Computed values

| Formula | Symmetry | System | Theory | Remark | Energy of substitution [eV] |
|---|---|---|---|---|---|
| Ga₂B₂P₃Sb | #1 | silicon atom occupying a phosphorus lattice site (site 2 of 6), 1 out of 12 | PBEsol+D3(BJ) | doubtful: it includes the strain energy of another functional's geometry | 0.91 |
| Cu₄AuEr | #216 | hafnium atom occupying an erbium lattice site, 1 out of 4 | MACE-MPA-0 (machine-learned potential) | - | 0.52 |